DFT results

Calculations on Nd3SbTe3 [P213] with r2SCAN+rVV10 yield a shear modulus of 35 GPa and a Young's modulus of 88 GPa. With the study of a defect (r2SCAN+rVV10, against HSE06's band edges), we obtain for P on S's site in LuSI [Pmmn] a defect's formation energy in mid-gap, under the growth that favours it of 1.35 eV. With r2SCAN+U+rVV10, we obtain for CsNi2SiAsO7 [R-3] a largest atomic moment of 1.67 μB, a magnetisation of 0.00 T and a lead of parallel spins over the best other order of -2.9 meV per magnetic atom. Calculations on a (10-10)-oriented surface of wadeite-type K2TiSi3O9 with r2SCAN meta-GGA yield an ionization potential of 6.50 eV. With r2SCAN meta-GGA, we obtain for Cs2CaCl4 [Pnma] a formation energy of -2.39 eV/atom. Calculations on the (331) surface of LiNi2Al [Fm-3m] with r2SCAN meta-GGA yield a surface energy of 1.73 J/m2. Calculations on a (10-17)-oriented surface of Sb7Te [R-3m] with r2SCAN+rVV10 yield a work function of 4.35 eV. Calculations on the (100) surface of Hf3As2 [Pnma] with r2SCAN meta-GGA yield a work function of 4.02 eV. Calculations on HfTiN [Pmn21] with r2SCAN meta-GGA yield a formation energy of -1.36 eV/atom. With r2SCANh, we obtain for InAlO3 [P63/mmc] a calculated least direct gap of 4.29 eV, a calculated band gap with spin-orbit coupling of 3.97 eV, a density of 5.85 g/cm³ and an energy above competing phases of 33 meV/atom. Calculations on LiInHfS4 [P4122] with r2SCAN+rVV10 yield a formation energy of -1.40 eV/atom. Calculations on TiS3 [P21/m] with DD-RSH-CAM yield a calculated excess of the least direct gap over the band gap by DD-RSH-CAM of 0.03 eV. With r2SCAN meta-GGA, we obtain for ScRh2Si2 [I4/mmm] a magnetic moment of 0.00 μB/atom. With r2SCAN+rVV10, we obtain for BaCuP [P213] a calculated band gap of 1.02 eV. Calculations on NaLiZnSnS4 [I-4] with r2SCAN+rVV10 yield a formation energy of -0.97 eV/atom. With r2SCAN+rVV10, we obtain for Na3ScF6 [P21/c] a shear modulus of 27 GPa and a Young's modulus of 68 GPa. With r2SCAN meta-GGA, we obtain for a (132)-oriented surface of Zr3SiN [Cmcm] a surface energy of 2.13 J/m2. With DFT-LDA, we obtain for the (112) surface of Sr4PtBO3N [P4/nmm] a surface energy of 0.86 J/m2. With r2SCAN+rVV10, we obtain for LaCO [C2/m] a calculated band gap of 3.31 eV. With r2SCAN meta-GGA, we obtain for Ca2PtSi3 [P6/mmm] a volume of 20.6 Å³/atom. Calculations on KDySiO4 [Pnma] with r2SCAN meta-GGA (remark: 4f moments left out) yield a magnetic moment of 0.00 μB/atom. Calculations on Rb2UO2Cl4·2H2O [P-1] with r2SCAN+rVV10 yield a density of 3.60 g/cm³, an energy above competing phases of 1 meV/atom and a cohesive energy of 4.20 eV/atom. Calculations on Rb4Nb12O19 [I4/mmm] with r2SCAN meta-GGA yield a formation energy of -2.44 eV/atom. With DFT-LDA, we obtain for Ca2HfO4 [Pmc21] (compare: mixture) a calculated band gap in LDA of 4.45 eV. With r2SCAN meta-GGA, we obtain for LiNd2I3 [I4/mmm] (remark: 4f moments left out) a magnetic moment of 0.00 μB/atom. With r2SCAN+rVV10, we obtain for a (11-1)-oriented surface of CaBeI4 [P21/c] a surface energy of 0.22 J/m2. With RPA, on RPBE's structures, we obtain for a (10-10)-oriented surface of RhAuSn2 [P-3m1] (sites: 2) an adsorption energy of CO in the RPA of -0.61 eV. With r2SCAN+rVV10, we obtain for Li2PaI6 [P-31c] a density of 5.12 g/cm³, an energy above competing phases of 28 meV/atom and a cohesive energy of 3.33 eV/atom. Calculations on TiSiS [P4/nmm] with DFT (PBEsol) yield a magnetic moment of 0.00 μB/atom. With r2SCAN meta-GGA, we obtain for TaAs2 [C2/m] a mean surface energy of the equilibrium shape of 1.35 J/m², a share of the equilibrium shape on its main form of face of 19 %, a flatness of the equilibrium shape of 1.21, an elongation of the equilibrium shape of 1.05, a sphericity of the equilibrium shape of 0.93 and a formation energy of a 5 nm particle of -0.341 eV per atom. Calculations on a (001)-oriented surface of Mo2IrPt [Pmma] with r2SCAN meta-GGA yield a surface energy of 2.28 J/m2. With r2SCAN meta-GGA, we obtain for Ni6GeP2 [P-62m] a shear modulus of 45 GPa and a Young's modulus of 126 GPa.